Computed values

1. the gas-phase reaction Al(CH3)3 + Si(OH)2(OSiH3)2 → Al(OSi(OH)(OSiH3)2)(CH3)2 + CH4, second reactant: a molecular model of a geminal silanol; surface modeled: silica: PBE0-D3(BJ)//ωB97X-D3(BJ) (remark: not checked against measurements) activation enthalpy at 298 K (from separated reactants, singlet path) -38.3 kJ/mol
2. gas-phase reaction Mo(MeCp)(CO)2(NO) + H2 → MoH(CO)2(NO) + MeCpH: CCSD(T)//PBE0-D3(BJ) (remark: not checked against measurements; the saddle lies below the separated products; oxidative addition wasn't searched) activation enthalpy at 298 K (one step, from separated reactants) 245.5 kJ/mol
3. gas-phase reaction SiCl3(NEtMe) → SiHCl3 + MeN=CHMe: PBE0-D3(BJ) (remark: not checked against measurements) activation enthalpy at 298 K (one step) 273.5 kJ/mol, activation entropy at 298 K and 1 bar (one step) -7 J/(mol K)
4. exchange reaction MoCl5(g) + Si2H6(g) → MoHCl4(g) + SiH3SiH2Cl(g): PW6B95-D3(BJ)//ωB97X-D3(BJ) (remark: not checked against measurements) activation enthalpy at 298 K (from separated reactants, doublet path) 38.9 kJ/mol